First-principles data

Calculations on BeAl2SiN4 (I-42m) with HSE06 yield a theoretical band gap of 4.69 eV.
With r2SCAN's bands fitted to HSE06's (with spin-orbit coupling), we obtain for CdSb2I2 (R-3m) (temperature: 900, bands: hse06, carriers: electrons, doping: 19) a band gap of the bands used, in HSE06 with spin-orbit coupling of 1.08 eV.
With r2SCAN+rVV10, we obtain for Ca4PbTe5 (R-3m) a density of 5.14 g/cm³, an energy above competing phases of 10 meV/atom and a cohesive energy of 4.08 eV/atom.
With r2SCAN, we obtain for tetragonal Mg2ZnO3 (I4/mmm) a net magnetic moment of 0.00 μB/atom.
Calculations on tetragonal ZrN2 (I4/mcm) with r2SCAN yield a formation energy of -0.95 eV/atom.
Calculations on monoclinic MgIn2P12N22 (C2/m) with HSE06 yield a volume of 11.9 Å³/atom.
Calculations on tetragonal IrZn2 (I4/mmm) with r2SCAN+rVV10 yield a volume of 13.4 Å³/atom.
Calculations on CuAu-ordered GaAlAs2 (P-4m2) with DD-RSH-CAM with spin-orbit coupling yield a theoretical band gap of 1.93 eV.
Calculations on orthorhombic TlInF6 (Pmn2_1) with DD-r2SCANH with spin-orbit coupling yield an excess of the least direct gap over the band gap by DD-r2SCANH of 0.00 eV.
Calculations on trigonal Pt2Rh3O6 (P-3m1) with r2SCAN+D4 yield a shear modulus of 51 GPa and a Young's modulus of 134 GPa.
Calculations on tetragonal Ga4Si (I4/m) with r2SCAN yield a density of 5.82 g/cm³, an energy above competing phases of 283 meV/atom, a cohesive energy of 2.92 eV/atom and a states at Fermi level of 0.38 per eV per atom.
Calculations on hexagonal KCr3S3 (P6_3/m) with r2SCAN yield a formation energy of -0.98 eV/atom.
Calculations on hexagonal Sc4Si7 (P-6m2) with r2SCAN yield a net magnetic moment of 0.00 μB/atom.
Calculations on cubic Bi2Ge2O7 (Fd-3m) with HSE06 yield a theoretical least direct gap of 4.46 eV, a theoretical band gap with spin-orbit coupling of 3.42 eV, a density of 8.62 g/cm³ and an energy above competing phases of 131 meV/atom.
Calculations on orthorhombic Ca6NbO8 (Cmmm) with r2SCAN yield a net magnetic moment of 0.00 μB/atom.
With r2SCAN, we obtain for TiMo2Al (Fm-3m) (remark: the magnetic order is undecided) a net magnetic moment of 0.23 μB/atom.
With r2SCAN, we obtain for monoclinic Zr2OsPtSb2 (P2_1/m) a volume of 19.6 Å³/atom.
With r2SCAN+rVV10, we obtain for tetragonal Cd2AuGaTe4 (I-4) a volume of 32.0 Å³/atom.
With HSE06, we obtain for Cs5AgSi3Te9 (P213) a theoretical least direct gap of 2.19 eV.
Calculations on a (1 0 1) slab of monoclinic ordered In0.5Ga0.5As0.25P0.75 (C2) with r2SCAN yield a surface energy of 0.74 J/m2.
Calculations on Li4CuAgSb2 (I-42d) with r2SCAN+rVV10 yield a bulk modulus of 55 GPa.
With r2SCAN, we obtain for cubic CsMgBr3 (cesium magnesium tribromide) (Pm-3m) a shear modulus of 18 GPa and a Young's modulus of 44 GPa.
Calculations on Nb3MoC4 (Cmmm) with r2SCAN yield a bulk modulus of 320 GPa.
Calculations on orthorhombic ordered NaBa0.5Ca0.5Ta2O6 (Immm) with PBEsol yield a volume of 12.4 Å³/atom.